Calculated properties

YS2 (yttrium disulfide) (No. 14) by DFT (PBE) -> ρ 4.19 g/cc, energy above the convex hull of competing phases 27 meV per atom, E_coh 5.18 eV/atom; vs experiment: YS2 (phase not stated): density 4.35 g/cm³ (x-ray)